Simulation summary

Si-O hydrolysis at Si(OH)2-O in ring Si(OH)2O(SiH2O) (model cluster of strained SiO2), NH3-assisted, aqueous, 3 added explicit waters, c(etchant) = 1 mol/L, along the associative path by r2SCAN-D4/SMD//B3LYP-D4 (remark: this method missed its lab check; the change with temperature is unreliable) => log10 of the Eyring rate per bond in s⁻¹ (80 °C, 1 mol/L of etchant) 9.0
H loss from Si3H8* to form SiH3SiH2SiH2* and H* on the Si-terminated (111) facet of C54-type TiSi2 already bearing 5.9 I adatoms per nm², supercell area of 1.36 nm² by r2SCAN+rVV10//rev-vdW-DF2 (remark: the same calculation in rev-vdW-DF2 missed its lab check on clean surfaces' barriers; it may split as it lands; the layer has a lower arrangement that the search missed; the layer rearranges into a higher form than its reference, and a lower one may exist) => activation barrier from the adsorbed reactant 0.65 eV
2×1-reconstructed (100) face of silicon with each row consisting of identically oriented NH2–Si–Si–H dimers, band of the rock of NH2 bonded to Si (2 modes per cell) at the reacting site after the step N-H* + HfCl4 → N-HfCl3* + HCl, 1.2 nm² surface cell by PBEsol (remark: not checked against measurements; the product may have lower forms) => infrared intensity (per cell, field normal to the surface) 16 km/mol
α-cristobalite SiO2(101) with 4.9 single silanols per nm², reaction O-H* + Sb(NMe2)3 → O-Sb(NMe2)2* + HNMe2 (first ligand exchange), 1.63 nm² cell by HSE06-D3(BJ)//r2SCAN+rVV10 (remark: r2SCAN+rVV10 missed its lab check on barriers; a barrierless path may exist) => activation barrier (from the adsorbed state) 0.20 eV, transition-state energy (relative to the separated reactants) -0.93 eV, reverse barrier (from an intermediate) 0.23 eV, overall barrier (largest rise from any state to a later one, desorption included) 0.20 eV
N_O-H complex near the a-Al2O3/a-InGa3Zn2O8 interface, depth in a-InGa3Zn2O8 = 6.3 Å, relative to interface 1 by r2SCAN (remark: one site in one model; includes a wider rearrangement of the stack; an unsure charge correction; the passivant doesn't stay bonded at the defect; not checked against measurements) => binding energy (positive if bound) relative to interstitial H 5.5 Å into the amorphous InGa3Zn2O8 (Fermi level at the VBM of amorphous InGa3Zn2O8) -0.33 eV, binding energy (positive if bound) relative to interstitial H 5.5 Å into the amorphous InGa3Zn2O8 (Fermi level at mid-gap of amorphous InGa3Zn2O8) -0.10 eV
Si2CN4 in Aea2, point defect Sc_Si by r2SCAN => Bader charge of the Sc atom (defect charge -1) 1.98 e
amorphous mixed oxide of indium, gallium and zinc in the atomic proportions 5:1:6, O atom (bonded to 3 In and 1 Zn; 3.25 Å from the defect) at an O vacancy holding two H (charge +2; as one H on metal and a hydroxyl; the missing O was bonded to 1 In and 2 Zn; nearest metals Zn at 1.9 Å, Zn at 2.0 Å, In at 2.2 Å, Zn at 2.7 Å and Zn at 3.1 Å) by LAK on r2SCAN geometries (remark: such values missed their lab check; a learned potential made the glass) => quadrupole coupling C_Q of ¹⁷O 2.86 MHz
β-Si3N4 (10-10) surface without adsorbates, Zn atom (bonded to 2 C, and to 2 N of the surface) of intact adsorbed ZnEt2, adsorption density 0.76 nm⁻² by HSE06 ΔSCF on r2SCAN+rVV10 geometries (remark: its lab check passed, but had no case like this; its calibration, in a metal, may not carry over; at best metastable, as a reacted form is lower) => core-level Zn 2p3/2 binding energy (from the vacuum level of the adsorbate-free surface, calibrated to one measured line) 1025.63 eV
WOCl3 adsorbed on the silicon-terminated (112) face of tetragonal WSi2 already carrying 14.5 silicon adatoms per square nanometer, supercell area of 1.24 nm² by rev-vdW-DF2 (remark: the surface itself rearranges; the layer rearranges into a lower form than its reference; the search may have missed a lower arrangement of the layer) => net Bader charge on the adsorbate -1.50 e, work function change on adsorption 0.22 eV, highest harmonic wavenumber of the adsorbate 620 cm-1
hydroxylated (0001)-oriented α-Al2O3 slab with 5.1 singly coordinated and 5.1 bridging OH groups per nm², surface O atom (bonded to H, and to Si of the adsorbate; accepting an H bond from O, donating an H bond to O; 0.3 Å above the adsorbate-free surface's top heavy atom) beside reacted SiH2Cl2 (split into ClH3OSi (with OH from the slab, with no bond to the surface) and Cl (on Al)), adsorption density 0.73 nm⁻² by PBEsol ΔSCF on r2SCAN+rVV10 geometries (remark: its lab check passed, but had no case like this; other products may be lower) => core-level O 1s binding energy (from the vacuum level of the adsorbate-free surface, calibrated to one measured line) 537.54 eV, core-level O 1s binding-energy shift (relative to the substrate's own line) 1.03 eV
AlH(CH3)2* → AlH(CH3)* + CH3* on Al-terminated Al3Ta(110) with 8.6 CH3O nm⁻² preadsorbed, supercell area of 1.4 nm² by harmonic transition-state theory on RPBE//rev-vdW-DF2 (remark: the layer has a lower arrangement that the search missed; the surface itself rearranges; the layer rearranges into a higher form than its reference, and a lower one may exist; only an estimate, as no saddle converged) => log10 of the reaction probability per collision from the gas (300 °C, if the layer doesn't block it) -28.4
N-covered Mo(211) at a coverage of 6.2 N atoms/nm², starting from the clean surface, 0.97 nm² supercell by r2SCAN+rVV10 (remark: from a provisional projection; r2SCAN+rVV10's magnetism here may be an artefact) => mean N-Mo ICOHP (added N bonded to 3 Mo) -5.41 eV, mean N-Mo bond order ICOBI (added N bonded to 3 Mo) 0.81